Calculated properties

formula; space group; case; functional; remark; ²⁷Al principal hyperfine constant A_ii (smallest in magnitude) [MHz]; aluminum-27 A-tensor principal value ranked second by magnitude [MHz]; aluminum-27 A-tensor principal value with the largest magnitude [MHz]
corundum (Al₂O₃); -; Irᵢ, charge 0, spin 1/2, about C1 symmetry, nucleus: Al with 4 O at 1.76 to 2.01 Å and 1 Ir at 2.18 Å, 2.18 Å from the atom with the most spin; HSE06; "this charge is never the stable one; the isotropic part lacks core polarization"; -55.5; -55.8; -58.1
wurtzite AlN; P6₃mc, hexagonal; Mo_Al, charge -1, spin 2, about C1 symmetry, nucleus: Al with 4 N at 1.86 to 1.91 Å, 3.13 Å from the atom with the most spin; HSE06; the isotropic part lacks core polarization; 5.04; 5.62; 6.67